First-principles data

crystal, symmetry, system, theory, calculated electronic band gap [eV], measured
Si8BC6N, Pm, spin-unpolarized, r²SCAN, 0.00, -
BaNi4F12, I4/mmm, -, r²SCAN, 0.16, -
Be5Si2N6, Cm, spin-unpolarized, HSE, 4.09, -
MgZnS2, I-42d, -, DD-r2SCANH with spin-orbit coupling, 4.77, -
Gd2S3-type Y2O3, Pnma, -, HSE, 4.27, "Y2O3 (cubic, Ia-3): band gap 5.6 eV"
Na6Cd9TiSn2O18, C2, -, r²SCAN, 1.46, -
Zr2BSe, R-3m, -, r²SCAN, 0.00, -
Rb3Cu5Se5, C2221, -, r2SCAN+rVV10, 0.00, -
NH4Zn4RhZr3F24, P1, -, r2SCAN+rVV10, 2.47, -
CaLaSn2SiP3S12, P1, -, SCAN, 2.55, -
YScTe2Se2, P21, -, HSE, 1.10, -
AgCuO, Cmme, -, r2SCAN+U, 0.53, -
Tl2ReTcS4, P1, -, an optimally tuned hybrid with spin-orbit coupling, 1.40, -
HgZnS2, I-42d, -, G0W0 with spin-orbit coupling, 1.75, -
PtSiP4, P21/c, -, HSE, 0.47, -
SrZnSnBi, I4/mmm, -, r²SCAN, 0.00, -
TiAgIn, F-43m, -, r²SCAN, 0.13, -
KNbO3, Cc, -, DD-r2SCANH with spin-orbit coupling, 5.71, -
Ba4Y3AgAl4O15, Cmc21, -, HSE, 4.11, -
AgBi2Cu3O7, P2/m, -, HSE, 0.00, -
Ca4SnTe5, C2/m, -, r²SCAN, 1.95, -
Cu2Pt4SiB2S10, P2221, -, HSE, 1.72, -
TlSe-type TlInTe2, -, -, r2SCAN+rVV10, 0.71, band gap 0.86 eV (indirect)
Mg2SeS, P-4m2, -, HSEsol, 3.74, -